| Formula | System | Theory | Remark | Adsorption energy penalty vs. the clean surface (positive = weaker binding) [eV] |
|---|---|---|---|---|
| HCO adsorbed on O-precovered Ru(0001) with 9.8 O atoms per nm² | A = 1.02 nm² | rev-vdW-DF2 | this method missed its lab check on clean surfaces; an adsorbed state may be short-lived | 0.50 |
| SiH2I2 adsorbed on Si-terminated MnP-type RhSi(011) (axes b < a < c) precovered with 4.4 CH2CHCH2 per nm² | 1.58 nm² cell | RPBE//rev-vdW-DF2 | the same calculation in rev-vdW-DF2 missed its lab check on clean surfaces; an adsorbed state may be short-lived; it may split as it lands; it binds differently on the clean surface | -0.04 |